Simulation summary

formula	space group	case	theory	lowest zone-center optical phonon frequency (negative if imaginary) [1/cm]
orthorhombic LaPd2Pt2Ag	Imm2, No. 44	same cell size and shape as SrPd2Pt2Ag	SevenNet-0 (machine-learned potential)	37.24
triclinic ZnAlGaSe2STe	P1, No. 1	-	HISS	79.53
orthorhombic Ti3Mn	Immm, No. 71	under 4.5 GPa	HSE06 hybrid DFT	93.06
open-framework Si (Si24)	Cmcm	-0.8% uniaxial strain along [010]	r2SCAN meta-GGA	58.32